Calculated properties

With r2SCAN+rVV10, we obtain for the etch step *PH + HF(g) → F (on 2 In) + *PH-H (HF splitting its H-F bond) on InP(100)-(2×2), ending in P dimers with one H each (simulation cell with a 1.39 nm² cross-section parallel to the surface) (remark: not checked against measurements) an energy barrier from the adsorbed state of 0.59 eV, an ETS − E_separated reactants of 0.21 eV and a backward reaction barrier of 0.86 eV.
With r²SCAN, we obtain for the TaN (100) surface (Fm-3m) (bulk cleaved between layers separated by 2.20 Å, 15.4 Å slab with Ta and N in each outermost layer, after relaxation in the 1×1 cell, Ta lying 0.40 Å inward of the outermost atom) (remark: in r2SCAN the structure is unstable, or nearly so, even before it's strained; may depend on the slab's thickness; r2SCAN probably overstates the clean faces' magnetism) an atomic displacement along the outward surface normal from the bulk-truncated position of -0.20 Å, a lateral atomic relaxation from the bulk-truncated position of 0.25 Å, a net Bader charge of 1.79 e and a shortest Ta-N interatomic distance of 2.135 Å.
Calculations on an isolated pair of neutral S and Rh atoms (lowest electronic state found, head-on collision, by centre-of-mass energy) with scalar-relativistic MP2 (remark: not checked against measurements) yield a r_min(E = 1 eV) of 1.566 Å, a r_min(E = 3 eV) of 1.515 Å, a r_min(E = 10 eV) of 1.396 Å, a r_min(E = 30 eV) of 1.224 Å, a r_min(E = 100 eV) of 0.998 Å and a r_min(E = 300 eV) of 0.786 Å.
With r²SCAN, we obtain for a Ga atom (bonded to 4 O; 3.08 Å from the defect) at interstitial H (charge -1; as H on metal; nearest metals Ga at 1.6 Å, Zn at 2.0 Å, Zn at 2.4 Å, Ga at 3.1 Å and Zn at 3.1 Å) in amorphous InGaZnO4 generated with a cooling rate of 3 K/ps (remark: such values missed their lab check; a learned potential made the glass; usually not the lowest form at this charge) a C_Q(⁷¹Ga) of 18.4 MHz and a quadrupolar asymmetry parameter ηQ of 0.51.
With r2SCAN+rVV10//rev-vdW-DF2, we obtain for scission of surface-bound CH3C(C)(CH3)NH2 into surface-bound CH3C(C)CH3 and NH2 on Ir(111) (remark: not checked against measurements) a reaction energy at infinite separation of the adsorbed species of -0.32 eV.
Calculations on an O atom (bonded to 1 In, 1 Ga and 2 Zn; to 1 In, 2 Ga and 1 Zn without the defect; 3.96 Å from the defect) at interstitial H (charge -1; as a hydroxyl; nearest metals Zn at 2.4 Å, Zn at 2.5 Å, In at 2.7 Å, Zn at 2.8 Å and Zn at 3.3 Å) in amorphous indium gallium zinc oxide with an atomic ratio of In:Ga:Zn = 1:1:2 with LAK on r2SCAN geometries (remark: such values missed their lab check; a learned potential made the glass; metals trap two of the electrons, and in HSE06 such forms are almost never as stable as charge +1; includes a lasting rearrangement of the glass) yield an oxygen-17 quadrupolar coupling C_Q of -2.22 MHz.
With GGA-PBEsol, we obtain for an As-for-Ga substitution (AsGa) in α-Ga2O3 (R-3c) (q = +2) an As self-force constant along the softest principal axis of 29.3 eV/Å², an intermediate principal value of the onsite force-constant tensor Φii of the arsenic atom of 32.5 eV/Å² and a largest eigenvalue of the on-site force-constant matrix of As of 32.5 eV/Å².
With HSE06 ΔSCF on r2SCAN geometries, we obtain for an O atom (neighbours In at 2.06 Å (which has 6 O), In at 2.08 Å (5 O), In at 2.09 Å (5 O), In at 2.46 Å (6 O); 3.97 Å from the defect) at interstitial H (charge -1; as H on metal; nearest metals In at 1.8 Å, In at 2.1 Å, Zn at 2.3 Å, In at 3.2 Å and In at 3.3 Å) in amorphous In-Ga-Zn oxide (In:Ga:Zn = 5:1:3) (remark: not checked against measurements; a learned potential made the glass; usually not the lowest form at this charge; includes a lasting rearrangement of the glass; without the cell's charged background, about 0.2 eV higher per unit of positive charge) an O 1s BE shift vs. mean O BE of the defect-free film of -0.19 eV.
With r2SCAN+rVV10, we obtain for polar orthorhombic (Pca21) ZrO2 with Sr on 6.25% of the cation sites and compensating vacancies on 3.12% of the O sites, with the dopants filling adjacent cation planes in turn, normal to the polar phase's c axis (stress-free, Zr30Sr2O62 cell, single domain, axis 1 the long one and 3 along the polarization as counted from fluorite) (remark: functionals disagree widely) a clamped-ion piezoelectric constant e33 of 0.53 C m⁻² and a piezoelectric tensor component e33, internal-displacement contribution of -1.83 C m⁻².
Calculations on interstitial B in 3C-SiC (F-43m) (charge +3, no free-carrier scattering, 1e20 defects/cm³) with HSE06 (partly with r2SCAN force constants) + T-matrix and Boltzmann transport (remark: the same calculation in r2SCAN missed its lab check on dopants that give free carriers; the defect's scattering is probably a little low; may not be converged in the phonon mesh) yield a κL (300 K, boundary MFP 20 nm) of 30.4 W m⁻¹ K⁻¹, a κL (300 K, boundary MFP 100 nm) of 74.4 W m⁻¹ K⁻¹ and a κL (300 K, boundary MFP 1000 nm) of 172 W m⁻¹ K⁻¹.
With HSE06 on r2SCAN geometries, we obtain for the pure-edge Lomer dislocation with b = a/2⟨110⟩ in GaSb (F-43m) (Burgers vector 1/2⟨110⟩, line along ⟨110⟩, glide plane (001), core structure: 5/7 ring, dipole array with cores 22 Å apart) (remark: not checked against measurements; the cell has little or no gap, so it may not be converged; an electronic state is unsure; the crystal between the cell's cores is strongly sheared) an E/L (core + elastic), Ga/Sb core average of 0.848 eV/Å.
With rev-vdW-DF2//r2SCAN+rVV10, we obtain for an inhibitor layer of aniline (bound by aniline → aniline*) on fluorine-functionalized amorphous Al2O3 at a coverage of 7.2 F/nm² (cell footprint 1.11 nm²) (remark: r2SCAN+rVV10 missed its lab check on layers' densities and losses; one more molecule would fit; one patch of a glass that a learned potential made; the slab has a lower form) a saturation coverage, until sites run out or further molecules gain over 0.5 eV less than the first of 0.9 molecules per nm².
Calculations on a shorted capacitor of wurtzite Al0.75Sc0.25N (0001) between Ta-ended TaC(111) electrodes (8 cation planes thick, ordered alloy with zigzag chains of the rarer cation, rock-salt TaC strained to fit the film, abrupt single-domain model) with RPBE on r2SCAN+rVV10 geometries (remark: the same calculation in r2SCAN+rVV10 missed its lab check; includes any change in the interface's bonding) yield a ΔΦB for electrons (P away from electrode − P toward electrode) of 0.83 eV.
With harmonic transition-state theory on optB88-vdW//rev-vdW-DF2, we obtain for the reaction Rh(EtCp)(chd)* → Rh(cyclo[C(CHCH3)CHCHCHCH])(chd)* + H* on Rh(211) (chd: 1,3-cyclohexadiene) (remark: the same calculation in rev-vdW-DF2 missed its lab check on barriers) a log10 of the forward rate constant in s⁻¹ at 200 °C of 5.8, a log10 of the forward rate constant in s⁻¹ at 300 °C of 7.1, a log10 of the forward rate constant in s⁻¹ at 400 °C of 8.0, a 300 °C reverse rate constant per site at unit coverages, log10(k/s⁻¹) of -5.1 and a log10 of the fraction of gas-phase collisions with the surface that lead to reaction at 300 °C of 0.0.
With transition-state theory on r2SCAN+rVV10, we obtain for the reaction [C4H7O2]* + HfCl4 → Cl* + [C4H7O2]HfCl3* at a full inhibitor layer of butanoic acid (bound by nPrCOOH → C4H7O2* + ½ H2; 6.3 per nm²) on clean Ru(0001) (surface cell area 1.57 nm², p = 10 Pa) (remark: not checked against measurements; from a constrained structure, not a true saddle; the final products' energy is unknown; with estimated vibrations) a lg(r_net / s⁻¹) per site, competing pathways excluded, T = 150 °C of -44.6, a lg(r_net / s⁻¹) per site, competing pathways excluded, T = 250 °C of -36.2 and a lg(r_net / s⁻¹) per site, competing pathways excluded, T = 350 °C of -30.5.
With RPBE on r2SCAN geometries, we obtain for slip by 1/3[-1-123] on the (11-22) plane in Be (P6_3/mmc) (remark: not checked against measurements) a γus (normal and lateral relaxation) of 1714 mJ/m².
Calculations on perovskite-structured SmAlO3 (Pnma phase, no external stress, a ≤ b ≤ c in pseudocubic notation) with GGA-PBEsol (remark: not checked against measurements) yield a mean angle subtended at a shared anion by adjacent octahedral cations of 157.8 deg and a maximum lattice angle deviation from 90° of 0.3 deg.
Calculations on Au in solid solution in MoSi2 (I4/mmm) (element-rich limits at μi = μi(pure element) or where a vacancy formation energy reaches zero, other compounds neglected) with r²SCAN (remark: not checked against measurements; may not be converged with the cell's size; this route is in doubt) yield an equilibrium Ea for interstitial diffusion from the ground-state site, Mo-rich of 5.23 eV and an equilibrium Ea for interstitial diffusion from the ground-state site, Si-rich of 4.52 eV.
With r²SCAN, we obtain for an O atom (bonded to 1 Ga and 3 Zn; 3.42 Å from the defect) at interstitial H (charge +1; as a hydroxyl; nearest metals Zn at 2.3 Å, Zn at 2.4 Å, Ga at 2.5 Å, Zn at 2.5 Å and Zn at 2.6 Å) in a-Ga-Zn-O (cation ratio Ga:Zn = 1:2) (remark: not checked against measurements; a learned potential made the glass; without the cell's charged background, about 0.2 eV higher per unit of positive charge; with the core hole its sign may differ) an initial-state O 1s core-level binding energy shift relative to the O average in the defect-free film of -0.40 eV and an initial-state O 1s core-level binding energy shift relative to the same atom in the defect-free structure of 0.05 eV.
With r²SCAN, we obtain for interstitial C (C_i) in AlN (charge -2, Cs symmetry, local vibrational mode: the highest of 2) a harmonic vibrational wavenumber of 1160 cm^-1, a harmonic LVM frequency (defect carbon as ¹³C instead of ¹²C) of 1134 cm^-1 and a harmonic frequency ω with nitrogen-15 substituted for one nitrogen-14 atom at a distance of 1.53 Å from the defect's carbon of 1148 cm^-1.
Calculations on an O atom (bonded to 2 In and 1 Ga; 2.82 Å from the defect) at an O vacancy holding two H (charge 0; as two H on metals; the missing O was bonded to 2 In and 1 Ga; nearest metals Ga at 1.9 Å, In at 2.1 Å, In at 2.2 Å, Ga at 3.6 Å and In at 3.7 Å) in amorphous In-Ga oxide (In:Ga = 1:1) with r²SCAN (remark: not checked against measurements; a learned potential made the glass; with the core hole its sign may differ) yield an initial-state O 1s core-level binding energy shift relative to the O average in the defect-free film of 0.01 eV and an initial-state O 1s core-level binding energy shift relative to the same atom in the defect-free structure of -0.10 eV.
Calculations on CaNiGeH (P4/nmm) (r2SCAN structure) with r2SCAN + Boltzmann transport with a constant mean free path (remark: not checked against measurements) yield a transverse orbital magnetoresistance Δρ/ρ at Bλ = 100 T nm (averaged over three axes) of 0.98 %, a transverse orbital magnetoresistance Δρ/ρ at Bλ = 1000 T nm (averaged over three axes) of 47 %, an orbital LMR at B × MFP = 100 T nm (mean of three axes) of 0.092 % and an orbital LMR at B × MFP = 1000 T nm (mean of three axes) of 2.0 %.
Calculations on trimethylindium adsorbed on amorphous SiO2 with 4.1 OH/nm² (cell footprint 1.45 nm²) with transition-state theory on ωB97M-V//r2SCAN+rVV10 (remark: not checked against measurements; one patch of a glass that a learned potential made; the slab has a lower form) yield an Ea(molecular desorption, 250 °C) in the Arrhenius rate law of 0.73 eV, a decadic logarithm of the molecular desorption rate constant in s⁻¹ at 150 °C of 9.2, a decadic logarithm of the molecular desorption rate constant in s⁻¹ at 250 °C of 10.9, a decadic logarithm of the molecular desorption rate constant in s⁻¹ at 350 °C of 12.0 and a decadic logarithm of the molecular desorption rate constant in s⁻¹ at 450 °C of 12.8.
Calculations on H_i in a-In-Ga-Zn-O (In:Ga:Zn = 4:2:3) (N = 168 atoms, sample 1, EF − E_CBM = 0, with respect to ½H2) with HSE06 (relaxed in HSE06) (remark: a learned potential made the glass; the activation energy is too high, to judge by measurements) yield an E_f + Em (lowest formation energy, long-range migration barrier), q = +1 of 0.35 eV.
With r2SCAN+rVV10, we obtain for the reaction Ge-S + HF → Ge-F + H-S of one molecule with one Ge-S bond in amorphous GeS2 (at one 2.25 Å bond picked for a low transition state, with the attacked Ge bonded to 4 S, and the leaving S to 2 Ge at an angle of 104° to the bond) (remark: this method missed its lab check on reaction energies; a learned potential made the glass; other bonds change too; includes a lasting rearrangement of the glass) a reaction energy ΔE referenced to the isolated molecule and the bare glass, negative if favorable of -0.60 eV.
With PBE0-D3(BJ)//ωB97X-D3(BJ), we obtain for the gas-phase dissociative ionization e⁻ + POI → PI + O⁺ + 2 e⁻ (remark: not checked against measurements) a thermodynamic threshold energy at 0 K of 19.88 eV.
Calculations on a shorted capacitor of wurtzite Al0.67Sc0.33N (0001) between Al(111) electrodes (8 cation planes thick, ordered alloy with zigzag chains of the rarer cation, fcc Al strained to fit the film, abrupt single-domain model, with 1/3 O added for each outermost cation at its top interface, polarized toward the top interface) with RPBE on r2SCAN+rVV10 geometries (remark: not checked against measurements; an electrode reconstructed; an electrode reconstructed in the reference capacitor; includes any change in the interface's reconstruction) yield a formation energy of the O-rich interface from the stoichiometric one, referenced to O2 at 0 K without correction of -3.94 eV per O added.
With dielectric-dependent range-separated hybrid r2SCAN, we obtain for interstitial S inside the layer in free-standing monolayer GaS (remark: the same atoms are lower as another defect; such values missed their lab check) a (-/2-) level relative to the valence band maximum of 4.16 eV, a (-/2-) level's depth below the conduction band minimum of 0.13 eV and a (-1/-2) transition level referenced to vacuum of -3.17 eV.
With r2SCAN+rVV10, we obtain for the reaction Hf-O + NH3 → Hf-NH2 + H-O of one molecule with one Hf-O bond in non-crystalline HfSiO4 (at one 1.97 Å bond picked for a low transition state and for a low product, with the attacked Hf bonded to 6 O, and the leaving O to 2 Hf at an angle of 107° to the bond, at the transition state) (remark: a learned potential made the glass; other bonds change too; the attacked bond doesn't fully break) an imaginary frequency (rest of the glass fixed) of 693 cm^-1, a distance between the attacked Hf and the leaving O of 2.04 Å, a Hf(attacked)–N(molecule) distance of 3.37 Å, a distance between the N of the molecule and the transferred H of 1.57 Å and an O(leaving)–H(transferred) distance of 1.10 Å.
Calculations on Y2BiO2 (I4/mmm) (after r2SCAN structural relaxation) with r2SCAN + spin-orbit coupling yield an average Fermi velocity of 10.5 ×10⁵ m/s.
With r²SCAN, we obtain for an O atom (bonded to 4 Zn; 3.00 Å from the defect) (the lower in shift of 2 such) at interstitial H (charge -1; as a hydroxyl; nearest metals Zn at 2.3 Å, Zn at 2.3 Å, In at 2.5 Å, Zn at 2.6 Å and Zn at 2.6 Å) in a-In-Zn-O (cation ratio In:Zn = 1:5) (remark: not checked against measurements; a learned potential made the glass; it may ionize in a larger cell; metals trap two of the electrons, and in HSE06 such forms are almost never as stable as charge +1; includes a lasting rearrangement of the glass; without the cell's charged background, about 0.2 eV higher per unit of positive charge; with the core hole its sign may differ) an initial-state O 1s core-level binding energy shift relative to the O average in the defect-free film of -0.57 eV and an initial-state O 1s core-level binding energy shift relative to the same atom in the defect-free structure of -0.01 eV.
Calculations on the reaction N-HfCl3* + N2H4 → N-HfCl2(NHNH2)* + HCl (co-reactant's ligand exchange; following N-H* + HfCl4 → N-HfCl3* + HCl; the grafted Hf is bonded to one N and three NH2 of the surface) on β-Si3N4(0001) with mixed NH2 (6.0 per nm²) and NH (6.0 per nm²) termination (cell cross-section 1.50 nm² parallel to the surface) with transition-state theory on ωB97M-V//r2SCAN+rVV10 (remark: r2SCAN+rVV10 missed its lab check on barriers; a higher saddle may lie on the way; the products lie above the transition state) yield a decadic logarithm of the kinetic constant in 1/s for an intermediate crossing the barrier at 300 °C of 1.1 and a decadic logarithm of the kinetic constant in 1/s for an intermediate crossing the barrier at 400 °C of 2.8.